The etch step F2(g) → F (on a further Si) + F (on a further Si and its neighbour Si), with the surface's Si-Si parted (the first reaction of F2 near the C-Si dimer bond of (*Si)2(*SiF)CF; C in place of the reacting Si atom) on dimerized Si(100)-(2×1) with one terminal Si-F bond per dimer atom (in-plane cell area of 1.18 nm²) was studied in r2SCAN+rVV10 (remark: its k-points omit Γ, so the gap may be too wide), where its highest occupied level of the slab relative to the vacuum level before reaction equals -6.78 eV and its E_LUMO (slab, before reaction, vs. vacuum) equals -5.40 eV. Within r2SCAN+rVV10, the reaction O-AlBr2* + H → O-AlBr* + HBr (ligand's removal by a hydrogen atom; following O-H* + AlBr3 → O-AlBr2* + HBr; the grafted Al is bonded to one O and one OH of the surface) on hydroxylated α-cristobalite SiO2(101) (single silanols, 4.9 OH/nm²) (simulation cell of area 1.63 nm²) is found to have a highest occupied level of the slab relative to the vacuum level before the reaction of -7.83 eV, a pre-reaction slab LUMO (vs. vacuum) of -1.95 eV and a change in the slab's outward dipole per supercell on going from the initial surface to the saddle point of 0.11 e Å. The etch step (*N)2SiF2 + HCl(g) → (*N)SiClF2 + *NH (HCl breaking the Si-N back bond; once the site has reacted with 1 HF; the site also has a dative bond to *NH2) on β-Si3N4(0001) with 6.0 OH and 6.0 NH per nm² (1.50 nm² cell) was studied in r2SCAN+rVV10 (remark: one edge is a state of the slab's back; the surface is metastable, as it has a lower form), where its highest occupied level of the slab relative to the vacuum level before reaction equals -6.40 eV and its E_LUMO (slab, before reaction, vs. vacuum) equals -1.77 eV.